r²SCAN run on ZrCuIn (F-43m) finished: onset of strong absorption (10 per μm) = 0.371 eV, reflectance at 589 nm = 48.27 %, refractive index at 589 nm = 4.088, extinction coefficient at 589 nm = 2.391
HSE run on Ca4BiTe2Br (Cccm) finished: onset of strong absorption (10 per μm) = 2.567 eV, reflectance at 589 nm = 23.93 %, refractive index at 589 nm = 2.906, extinction coefficient at 589 nm = 0.154, refractive index at 193 nm = 1.831, extinction coefficient at 193 nm = 1.905